Calculations on Cd2 Cl1 P1 (I-42d) with r2SCAN+rVV10 yield a nearest neighbours (Cd–P) of 2.46 Å and a nearest neighbours (Cd–Cl) of 2.78 Å. With r2SCAN meta-GGA, we obtain for Au6 Ca1 Zn2 (P6/mmm) a nearest neighbours (Au–Zn) of 2.63 Å and a nearest neighbours (Ca–Au) of 3.14 Å. Calculations on Ru6 Zn1 Zr5 (Immm) with r2SCAN meta-GGA yield a nearest neighbours (Zr–Ru) of 2.69 Å and a nearest neighbours (Ru–Zn) of 2.80 Å. With r2SCAN meta-GGA, we obtain for Ge6 Hf4 Ni7 (Im-3m) a nearest neighbours (Ni–Ge) of 2.44 Å and a nearest neighbours (Hf–Ni) of 2.78 Å. Calculations on Ag3 Cu1 Sn4 Sr2 (P-4m2) with r2SCAN meta-GGA yield a nearest neighbours (Ag–Sn) of 2.71 Å, a nearest neighbours (Cu–Sn) of 2.71 Å and a nearest neighbours (Sr–Sn) of 3.54 Å. With r2SCAN meta-GGA, we obtain for dysprosium oxysulfide (P-3m1) a nearest neighbours (Dy–O) of 2.26 Å and a nearest neighbours (Dy–S) of 2.87 Å. With r2SCAN meta-GGA, we obtain for Cu7P (Fm-3m) a nearest neighbours (Cu–Cu) of 2.54 Å and a nearest neighbours (Cu–P) of 2.54 Å. With r2SCAN+U, we obtain for Cu1 K2 O7 P2 (Pnma) a nearest neighbours (P–O) of 1.49 Å, a nearest neighbours (Cu–O) of 1.95 Å and a nearest neighbours (K–O) of 2.59 Å. Calculations on Mn1 Sc5 (C2/m) with r2SCAN meta-GGA yield a nearest neighbours (Sc–Mn) of 2.86 Å and a nearest neighbours (Sc–Sc) of 3.13 Å. With r2SCAN meta-GGA, we obtain for Ca1 N4 Th3 (Pm-3m) a nearest neighbours (Ca–N) of 2.56 Å and a nearest neighbours (Th–N) of 2.56 Å. With r2SCAN+rVV10, we obtain for La4PtTeSe2 (P2/m) a nearest neighbours (La–Pt) of 2.95 Å, a nearest neighbours (La–Se) of 3.00 Å and a nearest neighbours (La–Te) of 3.16 Å. With r2SCAN+rVV10, we obtain for Bi2VSe4 (C2/m) a nearest neighbours (V–Se) of 2.60 Å and a nearest neighbours (Bi–Se) of 2.77 Å. Calculations on Co1 Mg1 Sn4 (P4/mmm) with r2SCAN meta-GGA yield a nearest neighbours (Co–Sn) of 2.68 Å and a nearest neighbours (Mg–Sn) of 3.08 Å. With r2SCAN meta-GGA, we obtain for Mn3 Zn11 (Immm) a nearest neighbours (Zn–Zn) of 2.47 Å, a nearest neighbours (Mn–Zn) of 2.67 Å and a nearest neighbours (Mn–Mn) of 2.75 Å. With r2SCAN meta-GGA, we obtain for RuAl12 (Im-3) a nearest neighbours (Ru–Al) of 2.69 Å. Calculations on I7 Rb1 Sn2 Tl2 (Imm2) with r2SCAN+rVV10 yield a nearest neighbours (Sn–I) of 2.89 Å, a nearest neighbours (Tl–I) of 3.35 Å and a nearest neighbours (Rb–I) of 3.79 Å. Calculations on Fr1 H1 O7 S2 (P-1) with r2SCAN meta-GGA yield a nearest neighbours (H–O) of 1.02 Å, a nearest neighbours (S–O) of 1.42 Å and a nearest neighbours (Fr–O) of 3.18 Å. With r2SCAN meta-GGA, we obtain for Cu1 Mn2 N1 Pd1 (P4/mmm) a nearest neighbours (Cu–N) of 1.93 Å, a nearest neighbours (Mn–N) of 1.99 Å and a nearest neighbours (Mn–Pd) of 2.77 Å. With r2SCAN meta-GGA, we obtain for Cr1 Nb2 Ru1 (P4/mmm) a nearest neighbours (Nb–Cr) of 2.67 Å and a nearest neighbours (Nb–Ru) of 2.74 Å. With r2SCAN meta-GGA, we obtain for LiBi4Nb3O14 (C2/c) a nearest neighbours (Nb–O) of 1.87 Å, a nearest neighbours (Li–O) of 1.98 Å and a nearest neighbours (Bi–O) of 2.19 Å. With r2SCAN meta-GGA, we obtain for Ag7 Sn1 (Fm-3m) a nearest neighbours (Ag–Ag) of 2.94 Å and a nearest neighbours (Ag–Sn) of 2.94 Å. With r2SCAN+rVV10, we obtain for C13H11Br2NO (P-1) a nearest neighbours (H–O) of 0.98 Å, a nearest neighbours (C–H) of 1.08 Å, a nearest neighbours (C–C) of 1.35 Å, a nearest neighbours (C–N) of 1.35 Å, a nearest neighbours (C–Br) of 1.89 Å and a nearest neighbours (H–Br) of 2.28 Å. Calculations on Ba1 Cu1 F4 (I4/mcm) with r2SCAN meta-GGA yield a nearest neighbours (Cu–F) of 1.89 Å and a nearest neighbours (Ba–F) of 2.66 Å. With r2SCAN meta-GGA, we obtain for Be1 Rb1 Rh1 Se3 (Cmcm) a nearest neighbours (Be–Se) of 2.21 Å, a nearest neighbours (Rh–Se) of 2.53 Å and a nearest neighbours (Rb–Se) of 3.46 Å.